Formula & Case & Functional & Remark & Distance between the zirconium solute and its closest nitrogen neighbor [Å] & Distance between the zirconium solute and its closest copper neighbor [Å] & Distance between the zirconium solute and its closest boron neighbor [Å] & Bader charge on the Zr solute atom [e] & Magnetic moment of the Zr solute (Hirshfeld) [μ_B] & Voronoi cell volume of the Zr solute [Å3] \\
\hline
Zr at the coherently matched interface of an h-BN bilayer with Cu(111) & minimum-energy site, areal solute density 1/0.66 nm⁻², commensurate 1:1 surface cells, θ = 0°, ε(BN) = 0.7%, 0.7% & r2SCAN+rVV10 & an idealized interface, with no sites tried inside the BN & 2.49 & 2.64 & 3.04 & 1.52 & 0.00 & 15.3 \\